crystal  symmetry  functional  remark  result  experimental value
hexagonal FeGaO$_{3}$  P6$_{3}$/mmc  DFT (LDA)  not the ground state  maximum site-projected spin moment 3.859 μ_B  FeGaO3 (Pc2_1n, Pna21): ordered moment 3.9 μB (for Fe, Fe1 site)
tetragonal In$_{2}$AlBP$_{4}$  I$\bar{4}$2m  DFT-r2SCAN  -  highest Gamma-point phonon wavenumber of the calculated cell 594.4 cm-1  -